Task: estimate the rev-vdW-DF2 result for ZrSn$_3$Te$_7$Se (Pm) (remark: doubtful: it includes the strain energy of another functional's geometry).
Answer: mixing enthalpy with respect to P2/m ZrSn$_3$Se$_8$ and P2/m ZrSn$_3$Te$_8$ -5.911 meV per atom

Q: What does rev-vdW-DF2 give for ZrSn$_3$Te$_5$Se$_3$ (P1) (remark: doubtful: it includes the strain energy of another functional's geometry)?
A: The mixing enthalpy with respect to P2/m ZrSn$_3$Se$_8$ and P2/m ZrSn$_3$Te$_8$ is -7.629 meV per atom.